| crystal | symmetry | case | theory | remark | result |
|---|---|---|---|---|---|
| chromium disilicide | P6222 | C40 crystal, stretched in the [10-10] direction, cell otherwise free to relax | r²SCAN | - | transverse strain (along [-12-10], at 15% tensile strain) -1.9 %; transverse strain (along [-12-10], at 16.2% tensile strain) -2.1 %; transverse strain (along [-12-10], at 17.5% tensile strain) -2.2 % |
| β-phase Si3N4(0001) at coverages of 6.0 NH2 nm⁻² and 6.0 NH nm⁻² | - | reaction N-SiMe(NMe2)2* + NH3 → N-SiMe(NH2)(NMe2)* + HNMe2 (co-reactant's ligand exchange; following N-H* + SiMe(NMe2)3 → N-SiMe(NMe2)2* + HNMe2; the grafted Si is bonded to one NH of the surface), computational cell spanning 1.50 nm^2 | r2SCAN+rVV10 | charges from the smooth valence density | Bader charge of the reacting Si atom at the transition state 3.01 e; Bader charge of the reacting H atom at the transition state 0.50 e |
| magnesia | - | cadmium dopant on a magnesium site, charge +1, spin 1/2, about D2h symmetry, nucleus: Mg with 6 O at 2.05 to 2.12 Å, 2.12 Å from the atom with the most spin, mean of 2 alike | HSE06 | - | quadrupole coupling eQVzz/h of ²⁵Mg 1.84 MHz; field-gradient asymmetry η 0.02; net spin on the atom (in its Voronoi cell) 0.005 electrons; net p spin on the atom (in its PAW sphere) 0.001 electrons; net d spin on the atom (in its PAW sphere) 0.001 electrons |
| W | Im-3m | Zr migration by the vacancy mechanism, path: the lowest for long-range travel, on W's site, paired with a vacancy of W | RPBE | - | migration barrier 1.71 eV |
| hydroxylated monoclinic HfO2(-111), with 2.3 terminal OH and 2.3 bridging OH per nm² | - | band of the bend of OH bonded to two Hf (the higher in wavenumber of 2 such; one mode per cell) at the reacting site before the step OH* + MeSO3H → O3SMe* + H2O, 1.3 nm² cell | rev-vdW-DF2 | such values missed their lab check in r2SCAN+rVV10 | harmonic wavenumber 1080 cm-1 |
| amorphous Al2O3 with 7.2 OH per nm² | - | Si atom (bonded to 3 O and C) of intact adsorbed (3-aminopropyl)triethoxysilane, coverage 0.45 per nm² | r2SCAN+rVV10 | one small patch, and a learned potential made the glass; the surface is metastable, as it has a lower form | shortest bond length Si-O 1.62 Å; longest bond length Si-O 1.66 Å; bond length Si-C 1.86 Å; height above the adsorbate-free surface's top heavy atom 1.9 Å |
| amorphous In-Ga-Zn-O (In:Ga:Zn = 4:1:1) | - | Zn atom (bonded to 5 O; 3.77 Å from the defect) at an O vacancy with one H 2.6 Å away (charge -1; as H on metal; the missing O was bonded to 3 In and 1 Zn; the metals nearest to the vacant site are Ga at 1.7 Å, In at 1.7 Å, In at 2.5 Å, In at 2.9 Å and Zn at 3.2 Å) | r²SCAN | not checked against measurements; a learned potential made the glass; metals trap two of the electrons, and in HSE06 such forms are almost never as stable as charge +1; without the cell's charged background, about 0.2 eV higher per unit of positive charge; with the core hole its sign may differ | initial-state Zn 1s binding-energy shift (relative to its element's mean in the defect-free film) -0.28 eV; initial-state Zn 1s binding-energy shift (relative to the same atom without the defect) -0.04 eV |
| amorphous In-Ga-Zn-O (In:Ga:Zn = 1:2:1) | - | Ga atom (bonded to 4 O and 1 H; to 5 O without the defect; 1.98 Å from the defect) at an O vacancy with one H 2.4 Å away (charge -1; as H on metal; the missing O was bonded to 3 Ga; the metals nearest to the vacant site are Ga at 1.4 Å, Zn at 2.0 Å, Ga at 2.3 Å, Zn at 3.0 Å and Ga at 3.2 Å) | LAK on r2SCAN geometries | such values missed their lab check; a learned potential made the glass; metals trap two of the electrons, and in HSE06 such forms are almost never as stable as charge +1 | quadrupole coupling C_Q of ⁷¹Ga -20.7 MHz |
| SiHCl3* → SiHCl2* + Cl* on Br-precovered, Si-terminated NbSi2(10-12) (6.5 Br/nm²) | - | periodic surface cell of 1.53 square nanometres | RPBE//rev-vdW-DF2 | the surface itself rearranges; the layer rearranges into a higher form than its reference, and a lower one may exist; the reactant is unbound in this method, so this means little | activation barrier from the adsorbed reactant 3.69 eV |
| alpha-quartz silicon dioxide | P3221 | hafnium–magnesium defect pair (Hf_Si–Mg_Si), charge -1, spin 1/2, about C1 symmetry, nucleus: Hf with 5 O at 1.92 to 2.39 Å, part of the defect, 2.01 Å from the atom with the most spin | PBEsol on HSE06 geometries | HSE06, which gave the structure, may spread the hole too far; the isotropic part lacks core polarization | isotropic ¹⁷⁷Hf hyperfine coupling a -14.0 MHz; axial ¹⁷⁷Hf hyperfine coupling b (A∥ = a + 2b) 5.83 MHz |
| hexagonal lanthana | P-3m1 | antimony dopant on a lanthanum site, N↑ − N↓ equivalent to 0 μB at q = 0 and 1 μB at q = -1 | HSE06 | one charge is never the lowest (negative U); from an extrapolated curve; such values missed their lab check | relaxation energy (charge -1, from the geometry of charge 0) 1.85 eV; Huang Rhys factor (charge -1, from the geometry of charge 0) 91 |
| one Mg atom filling a single Si vacancy 1.9 Å beneath the Co/Si-terminated (110) facet of CoSi2 | - | - | BEEF-vdW on rescaled rev-vdW-DF2 geometries | the same calculation in rev-vdW-DF2 missed its lab check on pure metals | substitution energy (Mg taken from solid Mg, Si returned to solid Si) 1.28 eV; segregation energy (from the like site 3.8 Å deep, negative if this site is favored) 0.13 eV |
| third transition state in the aqueous cleavage of the Si-O bond of SiF3-OTi(OH)3 (a cluster model of a silicate of Ti) by F⁻ | - | 3 further explicit waters, etchant at 1 mol/L, associative path; at this point: H transfer | B3LYP-D4/C-PCM | - | Si-O distance (bond to the leaving group) 1.756 Å; magnitude of the imaginary frequency 685 cm-1 |
| the gas-phase protolysis Zn(C2H5)(NH2) + NH3 → Zn(NH2)2 + C2H6 | - | - | CCSD(T)//ωB97X-D3(BJ) | - | reaction enthalpy at 298 K -39.3 kJ/mol |
| beta-gallium(III) oxide | - | chlorine–zinc defect pair (Cl_O–Zn_Ga), charge 0, on the O site with 3 Ga at 1.84 to 1.94 Å and the Ga site with 4 O at 1.84 to 1.87 Å, atom: Cl with 2 Ga at 2.34 to 2.35 Å, 1 Zn at 2.35 Å and 5 O at 2.87 to 2.90 Å, part of the defect | HSE06 ΔSCF on r2SCAN geometries | such values missed their lab check, which had only other elements | core-level Cl 2p binding-energy shift (relative to Cl on O's site at charge +1) -0.75 eV |
| a free-standing (001) film of 6 cation layers cut from monoclinic (P21/c) Hf0.5Zr0.5O2 | - | Hf and Zr in alternate planes, 2×1 cell, bare, doped with 2 Y for Hf and 1 O vacancy per 53 Å² cell, dopants in the second cation layer at the face with the lower vacuum level before doping | one-shot HSE06 on r2SCAN+rVV10 orbitals and geometries | the same calculation in r2SCAN+rVV10 missed its lab check | segregation energy from the film's middle (negative if favorable) -0.149 eV per Y |
| H adatom on Ru(0001) with a preadsorbed methylcyclopentadienyl coverage of 1.9 nm⁻² | - | periodic surface cell of 1.59 square nanometres | optB88-vdW//rev-vdW-DF2 | the same calculation in rev-vdW-DF2 missed its lab check on clean surfaces; the clean surface's cell may differ in width | change in adsorption energy from the clean surface (positive if weaker) -0.03 eV |
| amorphous Ga-Zn oxide (Ga:Zn = 5:1) | - | Ga atom (bonded to 4 O; 2.03 Å from the defect) at an O vacancy (charge +2; the missing O was bonded to 3 Ga; nearest metals Ga at 2.0 Å, Ga at 2.2 Å, Ga at 2.2 Å, Ga at 3.1 Å and Ga at 3.6 Å) | HSE06 on r2SCAN geometries | such values missed their lab check; a learned potential made the glass | quadrupole coupling C_Q of ⁷¹Ga 22.9 MHz |
| WN | Pm-3m | Ge on N's site | RPBE on r2SCAN geometries | not checked against measurements | solution energy (against bulk Ge and N2) 4.40 eV |
| aqueous-phase reaction Sc(OH)F(H2O)-NHSc(OH)2(H2O) + H2O2 breaking the Sc-N bond but not the O-O bond of H2O2 (cluster model of ScN) | - | 1 M etchant, 3 more waters treated explicitly, bond from the metal to the incoming group forms first | ωB97M-V/C-PCM//B3LYP-D4 | this method missed its lab check; the metal has fewer neighbors than in many solids, so may react far more easily than its film; the metal may hold too few waters; ωB97M-V's barriers on metals are below measured ones; forms with a further bridge, which can be much lower, were left out | Gibbs energy barrier at 25 °C (largest rise from the reactants or any minimum reached first, even off the path) 51.7 kJ/mol; log10 of the Eyring rate per bond in s⁻¹ (25 °C, 1 mol/L of etchant) 3.7 |
| HfSiO4 | I41/amd | S migration by the vacancy mechanism, path: the lowest for long-range travel, on O's site, paired with a vacancy of O, charge 0 | HSE06 | not checked against measurements | lowest principal value of the saddle's elastic dipole less the ground state's orientation average (positive if it expands the crystal) -9.4 eV; middle principal value of the saddle's elastic dipole less the ground state's orientation average (positive if it expands the crystal) -1.1 eV; highest principal value of the saddle's elastic dipole less the ground state's orientation average (positive if it expands the crystal) 24.7 eV |
| amorphous ternary oxide containing indium and zinc in a mole ratio of 2 to 1 | - | O atom (neighbours Zn at 2.12 Å (which has 4 O), In at 2.12 Å (6 O), In at 2.19 Å (6 O), In at 2.30 Å (6 O)), no defects, quench #6 | r²SCAN | not checked against measurements; a learned potential made the glass | initial-state O 1s binding-energy shift (relative to its element's mean in the defect-free film) -0.15 eV |
| transition state of the gas-phase protolysis Hf(N(CH3)2)4 + CH3OH → Hf(N(CH3)2)3(CH3O) + HN(CH3)2 | - | singlet reaction channel | ωB97X-D3(BJ) | - | H-N distance (forming bond) 1.51 Å; H-N Mayer bond order (forming bond) 0.23 |
| holmium-doped ZrO2, antipolar orthorhombic phase (Pbca), 12.5% of cation sites doped, 3.12% of oxygen sites vacant as compensation | - | 0 GPa, Zr28Ho4O62 quasirandom supercell, single configuration | HSE06 on r2SCAN+rVV10 geometries | not checked against measurements; 4f levels left out | calculated band gap (counting any defect levels) 5.22 eV |
| gallium(III) arsenide | - | selenium–vacancy defect pair (Se_As–V_Ga), energetically preferred configuration in each charge state | HSE06 | the spin is unsure | change in formation energy at a hydrostatic volume change of -1.5% (charge 0) -79 meV; change in formation energy at a hydrostatic volume change of +1.5% (charge 0) 59 meV; change in formation energy at -2% biaxial strain in the (001) plane in the most favourable orientation (charge 0) -191 meV; change in formation energy at +2% biaxial strain in the (001) plane in the most favourable orientation (charge 0) 22 meV; change in formation energy at -1% strain under uniaxial stress along [110] in the most favourable orientation (charge 0) -63 meV; change in formation energy at +1% strain under uniaxial stress along [110] in the most favourable orientation (charge 0) -7 meV |
| amorphous In-Ga-Zn-O (In:Ga:Zn = 1:4:1) | - | Ga atom (bonded to 5 O at 1.87 to 2.20 Å), no defects, quench #8 | LAK on r2SCAN geometries | such values missed their lab check; a learned potential made the glass | quadrupole coupling C_Q of ⁷¹Ga 22.4 MHz |
| zinc(II) oxide | - | sulfur dopant on an oxygen site, neutral charge state | HSE06 (partly with r2SCAN force constants) + T-matrix | not checked against measurements | lowest resonant phonon-scattering frequency (sharp or broad, from the scattering phase shifts) 2.8 THz |
| otherwise unpassivated Si(001)-2×1 surface | - | band of the Si-H stretch of SiH bonded to two Ge and Si (one mode per cell) at the reacting site after the step SiH2* → SiH* + H* (bridging neighbouring atoms of two dimers in one row (Ge and Ge)), slab model with a cell area of 2.4 nm² | rev-vdW-DF2 | the product may have lower forms | mean length of the stretching bonds 1.522 Å |
| gaseous CH2CHO | - | name: vinoxy radical | binary-encounter-Bethe (BEB) theory on G0W0 levels//ωB97X-D3(BJ) | not checked against measurements | total electron-impact ionization cross section at 100 eV 6.30 Å²; total electron-impact ionization cross section at 200 eV 5.20 Å²; total electron-impact ionization cross section at 500 eV 3.15 Å²; total electron-impact ionization cross section at 1000 eV 1.93 Å² |
| F-43m phase of ZnSe with In-for-Zn substitution at 6.25% of the Zn positions (doping level 1.4×10²¹ cm⁻³) | - | neutral dopants in a periodic supercell, undoped r2SCAN lattice parameters, without SOC | r²SCAN | not checked against measurements; its carriers are neither clearly free nor bound | shift on doping of the lowest level into which the conduction band edge splits (majority spin) -0.298 eV; spectral weight of the lowest level into which the conduction band edge splits (majority spin) 86 %; shift on doping of the second-lowest level into which the conduction band edge splits (majority spin) 0.854 eV; spectral weight of the second-lowest level into which the conduction band edge splits (majority spin) 13 % |
| amorphous Si2N2O with 1.7 NH2, 3.4 OH and 3.4 NH per nm², after adsorbing 5.1 HCl per nm² | - | 1.18 nm² cell | r2SCAN+rVV10 | a rebuilt layer, which a real surface needn't reach; one patch of a glass that a learned potential made; the starting surface has a lower form | number of broken back bonds in the cell 2 |
| bare Cu(111) | - | C atom (in a molecule with no bond to the surface; bonded to 3 H and C; one of 3 alike) of intact adsorbed NEt3, coverage 1.14 per nm² | RPBE ΔSCF on r2SCAN+rVV10 geometries | its lab check passed, but had no case like this; the hole is probably overscreened in this small cell; a charge-transfer final state, so the main line may lie higher | core-level C 1s binding energy (from the Fermi level, calibrated to one measured line) 284.98 eV |